rhombohedral NaLiSn2Br6 (#146), neutral Br vacancy (site 2 of 2), cell size N_atoms = 30 by PBEsol → average outward relaxation of the first-neighbor shell around the defect -0.194 Å, maximum host-atom displacement Δr_max 0.830 Å
orthorhombic Cu2GeSe3 (#44) by r2SCAN → length of lattice vector a 3.986 Å, unit cell dimension b 11.72 Å, c 5.538 Å; vs measured: a = 5.589, c = 5.485 Å (298 K, on the paper's own axes)
tetragonal Ta2Pd9Zn (#123) by PBEsol (remark: doubtful) → density of electronic states g(E) within roughly 0.4 eV on either side of the Fermi level 0.443 states/eV per atom
tetragonal Mg2FeO4 (#141) by PBEsol → density of electronic states g(E) within roughly 0.4 eV on either side of the Fermi level 0.394 states/eV per atom, degree of spin polarisation around EF 99.83 %, maximum local spin moment 3.008 μB
W3Ti5Si8 (Pmm2), neutral Si vacancy (site 3 of 4), 32-atom cell by r2SCAN → density of electronic states g(E) within roughly 0.4 eV on either side of the Fermi level 0.571 states/eV per atom
tetragonal BaPt4Si4(001) slab (#87), 6.9 Å thick by MS0 → computed energy band gap 0.00 eV
Sc2HfGa (P4/mmm) by PBEsol (remark: doubtful) → Fermi-surface average of vF 2.808 10⁵ m/s
SnGe3Si10 (R3m), In substituting for Ge (site 2 of 3), 1 in 9 by HSE06 (remark: doubtful: it includes the strain energy of another functional's geometry) → ΔE_sub 1.00 eV
KBiO2 (C2/c), (100) surface, 9.6 Å film by r2SCAN → IP 5.49 eV
Cs2GeSe4 (C2/m), Ba substituting for Cs (site 2 of 2), 1 in 12 by PBEsol+D3(BJ) (remark: doubtful: it includes the strain energy of another functional's geometry) → ΔE_sub -0.88 eV
rhombohedral Ti4CrC2N3 (#160), F substitutional on N (site 1 of 3), on 1 of 12 sublattice sites by r2SCAN → density of electronic states g(E) within roughly 0.4 eV on either side of the Fermi level 0.304 states/eV per atom, degree of spin polarisation around EF -11.65 %, maximum local spin moment 2.436 μB
orthorhombic Na4TlI5(010) slab (#71), 9.9 Å thick by r2SCAN → IP 5.81 eV
hexagonal NbPd3 (#194) by r2SCAN → computed energy band gap 0.00 eV
rhombohedral Al4Hf2ZrC6 (#160), Pb substitutional on Al (site 3 of 4), on 1 of 16 sublattice sites by BEEF-vdW → density of electronic states g(E) within roughly 0.4 eV on either side of the Fermi level 0.126 states/eV per atom
monoclinic Sc5In2GaN8 (#8), neutral In-on-Sc antisite (site 3 of 5), cell size N_atoms = 32 by r2SCAN → average outward relaxation of the first-neighbor shell around the defect 0.040 Å, maximum host-atom displacement Δr_max 0.054 Å
tetragonal YFeIrSi2 (#119), Al substitutional on Fe, on 1 of 5 sublattice sites by SCAN+rVV10 (remark: doubtful: it includes the strain energy of another functional's geometry) → ΔE_sub 0.18 eV